## K2PdF4 (I4/mmm)
PBE results
D(E) averaged from about 0.2 eV below to about 0.2 eV above E_F: 0.245 states/eV per atom

## SrPbRu2O6 (I-42m), +0.5% biaxial strain in the (001) plane
PBE results
D(E) averaged from about 0.2 eV below to about 0.2 eV above E_F: 0.489 states/eV per atom
spin polarisation of the electronic states near the Fermi level: -34.03 %
largest local magnetic moment (spin contribution): 0.976 μ_B
E(ε) − E(0): 0.466 meV atom⁻¹
mean in-plane stress σ_∥ (positive = tensile): 1.236 GPa